Computed values

CoPtGeSi (Pmn2_1), (100) face, 5.2 Å slab / PW91 (remark: doubtful: it includes the strain energy of another functional's geometry) / surface formation energy: 1.73 J/m²
YAgTe2 (P-42_1m), (100) face, 17.3 Å slab / DFT-HSE06 / calculated Eg: 1.33 eV